Calculated properties

formula  space group  case  method  resistivity at 300 K [μΩ cm]
Ba2ZrNbO6  Fm-3m  at 4 GPa  PBEsol  13.5